DFT results

formula & symmetry & case & functional & atomic spin population (Voronoi partitioning) [electrons] \\
\hline
diamond cubic Si & No. 227 & B–vacancy pair, charge 0, spin 1/2, about Cs symmetry, nucleus: Si with 3 Si at 2.37 to 2.47 Å, 3.7 Å from the atom with the most spin, mean of 2 alike & PBEsol on HSE06 geometries & 0.043 \\